Simulation summary

[HSE06] ScLiAlSn in Pmmm: density of states within about 0.2 eV of the Fermi level = 0.223 states/eV per atom, mean Fermi velocity = 8.170 10⁵ m/s, shear modulus (Hill average) = 54.94 GPa, Young's modulus (Hill average) = 129.1 GPa, Poisson's ratio (Hill average) = 0.175, longitudinal speed of sound in a polycrystal = 5.685 km/s